Computed values

1. surface reaction H2(ad) → 2 H(ad) on Ru(0001) with coadsorbed C2H5 (5.9 nm⁻²), 1.02 nm² cell: optB88-vdW//rev-vdW-DF2 (remark: not checked against measurements; a stray imaginary mode, so a lower structure may lie near; an adsorbed state may be short-lived) reaction energy for separately adsorbed reactants and products -0.88 eV
2. reaction Co(Me-amd)2* → Co(CH3NC(CH3)NCH2)(Me-amd)* + H* on Al/Co-terminated CoAl(110), Me-amd: N,N'-dimethylacetamidinate: rev-vdW-DF2 (remark: this method puts whole depositions too far uphill) reaction energy for separately adsorbed reactants and products -0.30 eV
3. a-InGaZnO4 with 6.9 OH/nm², reaction O-H* + O-HfCl3* → (O)2HfCl2* + HCl (later ligand exchange; following O-H* + HfCl4 → O-HfCl3* + HCl; the grafted Hf is bonded to one O and one OH of the surface), 1.16 nm² cell: HSE06-D3(BJ)//r2SCAN+rVV10 (remark: not checked against measurements; one patch of a glass that a learned potential made) ΔE_rxn (separated products) 1.56 eV, reaction energy to infinitely separated products (best site among those sampled) 1.46 eV
4. reaction cyclo[CH(SiH)CHCHCHCH]* → (Cp)* + SiH* on Ni/Si-terminated NiSi(010) (axes b < a < c): optB88-vdW//rev-vdW-DF2 (remark: not checked against measurements) reaction energy for separately adsorbed reactants and products -0.19 eV
5. clean (111) surface of copper, reaction [C2F3O2]* + HfCp(NMe2)3 → NMe2* + [C2F3O2]Hf(C5H5)(NMe2)2* (HfCp(NMe2)3 = (cyclopentadienyl)tris(dimethylamido)hafnium) at a full inhibitor layer of CF3COOH (bound by CF3COOH → C2O2F3* + ½ H2; 6.1 per nm²), less one molecule per cell,, 1.48 nm² cell: optB88-vdW//r2SCAN+rVV10 (remark: not checked against measurements) energy change of reaction from isolated reactants to adsorbed products -1.59 eV
6. the reaction SiH3SiH2* → SiH3* + SiH2* on Mo(111): RPBE//rev-vdW-DF2 (remark: not checked against measurements) reaction energy for separately adsorbed reactants and products -1.79 eV
7. decomposition SiCH2CHCH2* ⟶ CH2CHCH2* + Si* over Si-terminated NiSi2(111): r2SCAN+rVV10//rev-vdW-DF2 (remark: not checked against measurements) reaction energy for separately adsorbed reactants and products 0.05 eV
8. a-HfO2 (6.7 OH/nm²), reaction O-H* + HfCl4 → O-HfCl3* + HCl at a full inhibitor layer of hexanethiol (bound by HexSH + OH* → C6H13S* + H2O; 4.2 per nm²), less one molecule per cell,, 1.19 nm² cell: ωB97M-V//r2SCAN+rVV10 (remark: not checked against measurements; one patch of a glass that a learned potential made) energy change of reaction from isolated reactants to adsorbed products -1.58 eV
9. reaction Pt(CH3)3(Cp)* → Pt(cyclo[CCHCHCHCH])(CH3)3* + H* on Si-terminated PtSi(011) (axes b < a < c): rev-vdW-DF2 (remark: this method puts whole depositions too far uphill) reaction energy for separately adsorbed reactants and products -1.56 eV
10. a-Al2O3 (7.2 OH/nm²), reaction SiPh(OMe)3 → SiPh(OMe)2* + OMe* (SiPh(OMe)3 = trimethoxy(phenyl)silane), 2.22 nm² cell: rev-vdW-DF2//r2SCAN+rVV10 (remark: not checked against measurements; a product has no bond to the surface, and might desorb; one patch of a glass that a learned potential made; the slab has a lower form) energy change of reaction from isolated reactants to adsorbed products -1.07 eV
11. otherwise H-covered Si(001)-2×1, reaction Ga(CH3)3(g) → Ga(CH3)2* + CH3* (dissociative adsorption) at the two atoms of one dimer (bare Si and bare Si), 2.36 nm² cell: rev-vdW-DF2//r2SCAN+rVV10 (remark: not checked against measurements) E(product) − E(separated reactants) -2.73 eV
12. CH3OH* → CH3* + OH* on CO-precovered Rh(111) (6.0 CO/nm²), 1.01 nm² cell: RPBE//rev-vdW-DF2 (remark: not checked against measurements) reaction energy for separately adsorbed reactants and products 0.46 eV